First-principles data

compound & space group & method & bulk modulus [GPa] \\
\hline
hexagonal ordered GaSe0.5S0.5 & P-6m2 & PBE+D3 & 36 \\
CaHfFe4 & F-43m & MACE-MPA-0 (machine-learned potential) & 114 \\